Ni(cyclo[CCHCHCHCH])(CH2CHCH2) adsorbed on Ni/Si-terminated NiSi(111) by rev-vdW-DF2 => shortest bond from adsorbate Ni to surface Si 2.28 Å, shortest bond from adsorbate Ni to surface Ni 2.61 Å, shortest bond from adsorbate C to surface Si 1.85 Å, longest C-C bond length within the adsorbate 1.48 Å, longest Ni-C bond length within the adsorbate 2.27 Å